Simulation summary

Q: What does r2SCAN+rVV10 give for glassy SiPAlOx (Si:P:Al = 71:15:14) (remark: a learned potential made the glass; the cells have voids; this method failed its lab check; its conductivities tend to be low)?
A: The thermal conductivity (Allen-Feldman, 600 K) is 1.11 W m⁻¹ K⁻¹.

Q: What does r2SCAN+rVV10 give for amorphous Bi50La50 oxide (remark: a learned potential made the glass)?
A: The density ρ is 7.16 g cm⁻³.

Q: What does r2SCAN+rVV10 give for amorphous Sn60Ga21Al19 oxide (remark: a learned potential made the glass)?
A: The optical dielectric constant is 3.94 and the zero-frequency dielectric constant is 13.1.

Task: estimate the r2SCAN+rVV10 result for glassy Sb–Se–S (18 at.% Sb, 53 at.% Se and 29 at.% S) (remark: a learned potential made the glass).
Answer: phonon heat capacity Cv(100 K) in the harmonic approximation 0.233 J/g·K, phonon heat capacity Cv(150 K) in the harmonic approximation 0.277 J/g·K, phonon heat capacity Cv(200 K) in the harmonic approximation 0.300 J/g·K, phonon heat capacity Cv(250 K) in the harmonic approximation 0.313 J/g·K, phonon heat capacity Cv(300 K) in the harmonic approximation 0.321 J/g·K and phonon heat capacity Cv(400 K) in the harmonic approximation 0.329 J/g·K